Simulation summary

formula & symmetry & functional & shear modulus (Hill average) [GPa] & Young's modulus (Hill average) [GPa] & Poisson's ratio (Hill average) & longitudinal speed of sound in a polycrystal [km/s] & transverse speed of sound in a polycrystal [km/s] \\
\hline
monoclinic GeSnO$_{4}$ & P2/c & DFT (PBEsol) & 100.4 & 259.6 & 0.293 & 7.149 & 3.870 \\